crystal & symmetry & system & method & result & experimental value \\
\hline
SnO & P212121 & F substituting for O (site 2 of 2), 1 in 16 & HSE06 & theoretical largest E$_g$ near the Fermi energy 0.732 eV; theoretical HOMO-LUMO gap 0.000 eV & undoped SnO (P4/nmm): band gap 0.7 eV (indirect, approximate) \\
GaN & - & Ga-site Re (Re$_\text{Ga}$), doped with 6.25% rhenium & HSE06 & theoretical largest E$_g$ near the Fermi energy 2.450 eV; theoretical HOMO-LUMO gap 0.716 eV & undoped GaN (hexagonal, P63mc): band gap 3.4 eV \\
Nb$_6$Mg$_3$O$_{11}$ & P$\bar{3}$m1, trigonal & Mg-site Cr (Cr$_\text{Mg}$) (6-fold site), 1/6 substitution & DD-RSH-CAM & theoretical largest E$_g$ near the Fermi energy 0.678 eV; theoretical HOMO-LUMO gap 0.000 eV; largest on-site spin moment 2.911 μ_B & - \\
ordered MoS$_{0.5}$SeTe$_{0.5}$ & Cm, monoclinic & Te-site Sb (Sb$_\text{Te}$) (site 2 of 2), 1/4 substitution & rVV10 & theoretical largest E$_g$ near the Fermi energy 0.586 eV; theoretical HOMO-LUMO gap 0.000 eV & - \\